DFT results

* SiO2 on Si(001), O atom (bonded to 2 Si at 1.62 to 1.65 Å with an angle of 137°; 2.0 Å from the defect's centre; 1.9 Å into the amorphous SiO2 from the interface) at a Si dangling bond (backed by three O) with added F (charge 0; 2.9 Å into the amorphous SiO2 from the interface) in a stack: PBEsol ΔSCF on HSE06 geometries (remark: atoms' shifts narrowly missed their lab check; one small model of the interface) core-level O 1s binding-energy shift (relative to the same atom without the defect) 0.37 eV, initial-state part of the O 1s shift (relative to the same atom without the defect) 0.28 eV, final-state (screening) part of the O 1s shift (relative to the same atom without the defect) 0.09 eV
* clean (100) surface of germanium with p(2×2) ordering of buckled dimers, O atom (bonded to Mo, and to Ge of the surface) of intact adsorbed MoO2Cl2, surface concentration Γ = 0.78 nm⁻²: PBEsol ΔSCF on r2SCAN+rVV10 geometries (remark: not checked against measurements; less sure, as electrons probably drifted into a level that the hole pulls down) core-level O 1s binding-energy shift (relative to O bonded to Mo in gaseous MoO2Cl2) -2.75 eV
* In<sub>2</sub>O<sub>3</sub> with an amorphous structure, O atom (of a hydroxyl; neighbours In at 2.23 Å (which has 6 O), In at 2.26 Å (6 O), In at 2.29 Å (6 O); H at 0.973 Å; 0.97 Å from the defect) at interstitial H (charge -1; as a hydroxyl; nearest metals In at 2.7 Å, In at 2.9 Å, In at 2.9 Å, In at 3.0 Å and In at 3.2 Å): r2SCAN ΔSCF (remark: a learned potential made the glass; the structure isn't a minimum in HSE06; it may ionize in a larger cell; metals trap two of the electrons, and in HSE06 such forms are almost never as stable as charge +1; includes a lasting rearrangement of the glass; without the cell's charged background, about 0.2 eV higher per unit of positive charge) core-level O 1s binding-energy shift (relative to its element's mean in the defect-free film) 1.40 eV
* amorphous phase of In-Ga-Zn-O with 2:1:1 cation stoichiometry, O atom (neighbours Zn at 2.01 Å (which has 4 O), In at 2.08 Å (5 O), In at 2.09 Å (5 O); 2.56 Å from the defect) at an O vacancy holding one H (charge +1; as H on metal; the missing O was bonded to 1 In and 2 Ga; nearest metals Ga at 1.8 Å, In at 2.0 Å, Ga at 2.7 Å, Zn at 3.2 Å and In at 3.3 Å): r2SCAN ΔSCF (remark: not checked against measurements; a learned potential made the glass; without the cell's charged background, about 0.2 eV higher per unit of positive charge) core-level O 1s binding-energy shift (relative to its element's mean in the defect-free film) -0.03 eV